Calculated properties

Compound & Space group & System & Theory & Remark & Ionization potential (IP) [eV] \\
\hline
calcium ferrite (CaFe$_{2}$O$_{4}$) & - & (1 0 1)-oriented surface, terminated by O (out of FeO), with O, Fe (out of FeO) and Ca beneath, from the bulk band edges & hybrid DFT (HSE06) & - & 7.3 \\
CdHgTe$_{2}$ & R3m & (10-14)-oriented surface, terminated by a half-occupied layer of HgCd, with 2 Te beneath, from the bulk band edges & r²SCAN+rVV10 & - & 5.1 \\
ClPrTe & P4/nmm & (0 0 1)-oriented surface, terminated by a half-occupied layer of Cl, with Pr beneath, from the bulk band edges & hybrid DFT (HSE06) & 4f levels left out & 6.1 \\
AsGa$_{4}$Sb$_{3}$ & I-42m & (1 0 1)-oriented surface, terminated by a half-occupied layer of As, with Ga beneath, from the bulk band edges & hybrid DFT (HSE06) & - & 4.8 \\
Mg$_{2}$P$_{4}$SiSn & I-4 & (0 0 1)-oriented surface, terminated by a half-occupied layer of P, with MgSn beneath, from the bulk band edges & hybrid DFT (HSE06) & - & 6.0 \\
Cd$_{2}$Mg$_{2}$SeTe$_{3}$ & C2 & (1 0 0)-oriented surface, terminated by Mg (out of MgCd), with TeSe, MgCd and 2 Te beneath, from the bulk band edges & hybrid DFT (HSE06) & - & 7.2 \\
AsMnO$_{8}$Y$_{2}$ & I-4m2 & (1 1 0)-oriented surface, terminated by 2 O, with YAs beneath, from the bulk band edges & r²SCAN+U & - & 7.4 \\
Al$_{2}$As$_{3}$In & Cc & (1 0 1)-oriented surface, As-terminated, with InAl$_{2}$As beneath, from the bulk band edges & hybrid DFT (HSE06) & - & 5.6 \\